Simulation summary

formula; space group; case; theory; remark; result
ordered Hf₀.₅Zr₀.₅O₂; Pc; (Sc_Hf + Si_Hf) complex, polar orthorhombic phase, Hf and Zr in alternate (001) planes, charge 0, spin 1/2, about C1 symmetry, nucleus: Sc with 7 O at 2.04 to 2.80 Å, part of the defect, 2.8 Å from the atom with the most spin; HSE; "transition-metal guests' couplings missed their lab check; a lower, rearranged state exists"; "smallest-magnitude principal value of the ⁴⁵Sc hyperfine tensor -1.58 MHz; eigenvalue of the hyperfine matrix A(⁴⁵Sc) with the middle absolute value -3.67 MHz; largest-magnitude principal value of the ⁴⁵Sc hyperfine tensor -3.72 MHz; ⁴⁵Sc contact hyperfine coupling due to core spin polarization 0.19 MHz"
h-boron nitride; -; (Si_B + Hᵢ) complex, at the measured lattice, charge +1, spin 1/2, about Cs symmetry, nucleus: H with 1 N at 1.03 Å, part of the defect, 2.24 Å from the atom with the most spin; HSE; this charge is never the stable one; "¹H Fermi contact coupling 26.2 MHz; ¹H dipolar hyperfine coupling T (A∥ = a_iso + 2T) 3.02 MHz; spin-up minus spin-down electron count in the atom's Voronoi cell 0.020 electrons; integrated s spin density inside the atomic PAW sphere 0.006 electrons; spin-up minus spin-down p occupation in the atom's PAW sphere 0.001 electrons"
bilayer of GaSe-type GaInS2 (S-In-Ga-S from the bottom) on SnSe2 midway between AbC AccA and AbC BaaB stacking; -; stacking listed bottom to top, anions in uppercase, layers strained to a common in-plane lattice constant; optB86b-vdW; not checked against measurements; ΔV (top vacuum − bottom vacuum) 270.8 mV
baddeleyite-type hafnium oxide; -; (Ti_Hf + Nᵢ) complex, charge +1, atom: N with 2 O at 1.44 to 1.48 Å, 1 Ti at 2.01 Å and 2 Hf at 2.64 to 2.94 Å, part of the defect; PBEsol ΔSCF on r2SCAN geometries; such values missed their lab check; N 1s XPS chemical shift vs. N on the O site (q = -1) 5.44 eV
TiSi₂ (titanium disilicide); Cmcm; suspended (010)-oriented film, 4.28 nm in thickness,, 31 atomic layers thick, Si surface and Ti subsurface layers 1.99 Å apart on each side before relaxation, [100] transport at 300 K, resolved by projection onto atom-centered spheres; r²SCAN; -; "fraction of the ballistic conductance carried by layer 1 from the top (Si) 6.3 %; fraction of the ballistic conductance carried by layer 2 from the top (Ti) 8.6 %; fraction of the ballistic conductance carried by layer 3 from the top (Si) 0.8 %; fraction of the ballistic conductance carried by layer 4 from the top (Si) 0.5 %; fraction of the ballistic conductance carried by layer 5 from the top (Ti) 6.3 %; fraction of the ballistic conductance carried by layer 6 from the top (Si) 1.2 %"
elementary step HCHO* ⟶ HCO* + H* on a Ru(0001) surface precovered with 1,5-cyclooctadiene at 1.3 nm⁻²; -; 1.59 nm² cell, cod: 1,5-cyclooctadiene; harmonic transition-state theory on optB88-vdW//rev-vdW-DF2; the same calculation in rev-vdW-DF2 missed its lab check on clean surfaces' barriers; "log10(k_f/s⁻¹) at 200 °C 10.4; log10(k_f/s⁻¹) at 300 °C 10.9; log10(k_f/s⁻¹) at 400 °C 11.3; log₁₀(k_−1/s⁻¹), reverse step, per site with θ = 1 for each reacting adsorbate, T = 300 °C 6.8"
amorphous Ga-Zn-O with Ga:Zn = 1:1; -; "O atom (bonded to 1 Ga and 3 Zn; 3.81 Å from the defect) at interstitial H (charge -1; as a hydroxyl; nearest metals Ga at 2.5 Å, Zn at 2.6 Å, Zn at 2.8 Å, Zn at 2.8 Å and Ga at 3.1 Å)"; HSE06 on r2SCAN geometries; "such values missed their lab check; a learned potential made the glass; metals trap two of the electrons; includes a lasting rearrangement of the glass"; ¹⁷O QCC (C_Q) 1.42 MHz
hydroxylated m-ZrO₂(1̄11) slab with 4.5 bridge-bonded OH per nm² of surface; -; "surface O atom (bonded to Zr, and to Zr of the adsorbate; accepting an H bond from O; 0.5 Å above the adsorbate-free surface's top heavy atom) beside the adsorbed product of the step O-H* + O-Zr(C5H5)(NMe2)2* → (O)2Zr(C5H5)(NMe2)* + HNMe2 (earlier: ZrCp(NMe2)3 binds at O-H and loses NMe2 as HNMe2), adsorbate coverage of 0.75 per nm²"; r2SCAN+rVV10; the product may have lower forms; "O-Zr bond distance 2.04 angstrom; oxygen–zirconium bond distance to the adsorbate 1.95 angstrom; hydrogen-bond distance to the H of the donor O–H group 2.00 angstrom"